Computed values

formula	system	method	remark	segregation energy from a substitutional site in bulk CoSi (negative if bound) [eV]
Mn substituting for Si at the coincidence interface of B20 CoSi(001) with Ti-terminated TiN(111)	substituting for Si 1.2 Å from the interface plane, one solute atom per 1.15 nm², matched at 6:15 surface cells, rotated by 0°, TiN strained by 1.5% and -2.4%	r²SCAN	not checked against measurements; an idealized interface, with no sites tried inside the TiN; r2SCAN probably overstates its magnetism; the host has moments that may be an artifact; the interface was relaxed in a higher electronic state	-0.09
substitutional Cu on the Co site at the CSL interface of B20-type CoSi(001) against O-terminated α-quartz SiO2(0001)	substituting on the most open Co site, one solute atom per 1.54 nm², matched at 8:7 surface cells, rotated by 0°, SiO2 strained by 2.9% and 1.8%	r²SCAN	not checked against measurements; an idealized interface, with no sites tried inside the SiO2; the partner has distorted; r2SCAN probably overstates its magnetism; the host has moments that may be an artifact; the interface was relaxed in a higher electronic state	-1.17